When the (11-20) face of wurtzite zinc oxide [P63mc] (9.9 Å film) is calculated with PBEsol (remark: doubtful: it includes the strain energy of another functional's geometry), the surface energy per unit area is 1.00 J/m².
We ran PBE+U on WMoO6 [P21] and found that its cell volume per atom is 14.4 A^3/atom.
We ran r2SCAN on diamond-cubic germanium [Fd-3m] and found that its Hill-averaged shear modulus GH is 55.31 GPa, its isotropic Young's modulus in the Voigt–Reuss–Hill (VRH) scheme is 132.2 GPa, its C11 is 127.0 GPa, its C12 is 45.04 GPa, its C44 is 67.61 GPa and its Poisson's ratio (Voigt–Reuss–Hill average) is 0.195. Experimentally, it has a shear modulus of 52 GPa (diamond cubic, 300 K, square root of c44(c11-c12)/2 from single-crystal constants), a Young's modulus of 141 GPa (single crystal), a C11 of 129.2 GPa (single crystal, 293 K, ultrasonic), a C12 of 48.3 GPa (diamond, 300 K), a C44 of 68 GPa (single crystal, 298 K, adiabatic) and a Poisson's ratio of 0.26 (296 K).
When the (110) face of zinc blende aluminum phosphide [F-43m] (7.8 Å film) is calculated with revPBE+D3(BJ) (remark: doubtful: it includes the strain energy of another functional's geometry), the surface energy per unit area is 1.25 J/m².
We ran PBE0@PBE on the (001) face of scheelite-type lead tungstate [I41/a] (6.0 Å film) and found that its electron affinity is 2.57 eV.
When the (110) face of tin disulfide (SnS2) [I-42d] (8.7 Å film) is calculated with PBE, the surface energy per unit area is 0.49 J/m².
When Pb substituting for Sb in a sheet of SbNbSe4 (under +3% of biaxial strain in its plane, 16.7% Pb) is calculated with PBE, the electron work function is 5.47 eV.
When ordered ZnS0.4Se0.4Te0.2 [Imm2] is calculated with PBEsol, the cell volume per atom is 22.1 A^3/atom.
When the (11-20) face of ordered Ge0.5Sn0.5S0.5Te0.5 [R3m] (6.3 Å film) is calculated with LDA, the electron affinity is 4.45 eV.
When the (110) face of barium sulfide Ba2S3 [I41md] (6.5 Å film) is calculated with PBEsol, the ionization potential is 4.02 eV.
When a 2D sheet of H2MgO2 is calculated with PBEsol, the electron affinity is 1.13 eV.
When the (11-20) face of CdSiN2 [R3m] (7.8 Å film) is calculated with PBEsol, the ionization potential is 5.20 eV.
We ran PBE on the (110) face of Sc2PtLi intermetallic [Fm-3m] (9.3 Å film) and found that its electron work function is 3.72 eV.
We ran r²SCAN+D3(BJ) on ordered WS1.25Se0.75 [Cm] and found that its unit-cell parameter a is 25.96 Å, its cell parameter along the b axis is 3.216 Å, its unit-cell edge length c is 5.568 Å and its cell angle beta (conventional cell) is 102.4 deg.
We ran SevenNet-l3i5 (machine-learned potential) on the (010) face of titanium monosilicide (TiSi) [Cmmm] (8.2 Å film) and found that its surface energy per unit area is 1.23 J/m².
We ran LDA on a Bi-for-Ge substitution in ordered Ge0.125Si0.875 [Pm] (1 in 4) (remark: doubtful: it includes the strain energy of another functional's geometry) and found that its ΔE_sub is 1.55 eV.
When a 2D sheet of ordered In0.5Ga0.5Se0.5Te0.5 [R3m] (1 layer) is calculated with HSE06@PBE, the calculated electronic band gap is 2.38 eV.
We ran PBE on a neutral Zr-on-Co antisite defect in Zr4CoAu intermetallic [I422] (24-atom cell, from the pure elements) and found that its ΔEf is 1.38 eV.
We ran PBEsol on the (010) face of hafnium zirconium titanium nitride HfZrTiN3 [Imm2] (6.7 Å film) and found that its electron work function is 2.48 eV.
When a (11-20)-oriented slab of KCaCO3F (about 8 Å thick) is calculated with PBEsol, the electron affinity is 1.78 eV.
When the (001) face of hafnium tin oxide HfSnO4 [P21/c] (10.7 Å film) is calculated with PBEsol, the surface energy per unit area is 1.49 J/m².
We ran PBE on ordered In0.5Ga0.25Al0.25Sb0.75As0.25 [Cm] and found that its crystal density is 5.050 g/cm³, its ⟨dNN⟩ is 2.675 Å, its unit-cell parameter a is 29.37 Å, its cell parameter along the b axis is 4.463 Å, its unit-cell edge length c is 7.721 Å and its cell angle beta (conventional cell) is 94.98 deg.
When the (11-20) face of ordered AlP0.5As0.5 [P3m1] (9.8 Å film) is calculated with PBEsol, the calculated electronic band gap is 1.60 eV.
When a neutral Rh vacancy (site 2 of 2) in Rh3IrO8 [C2/m] (24-atom cell) is calculated with PBE, the DOS within ~0.4 eV of EF is 0.680 states/eV per atom.